| formula | system | method | mean distance from Si to 4 C neighbours (for the defect's Si) [Å] | net spin moment [μB] |
|---|---|---|---|---|
| 3C-silicon carbide | silicon self-interstitial, 3C phase, defect charge +4, point group Td | r2SCAN | 1.827 | 0 |